Calculated properties

HSE06 hybrid DFT predicts that an Y–H defect pair (Y_{Zr}–H_{i}) in monoclinic ZrO2 (charge +1, spin 1/2, about C1 symmetry, nucleus: Zr with 7 O at 2.06 to 2.31 Å, 2.13 Å from the atom with the most spin) (remark: a lower, rearranged state exists; the isotropic part lacks core polarization) has an anisotropic component (A∥ − A_iso)/2 of the ⁹¹Zr hyperfine tensor of 0.37 MHz.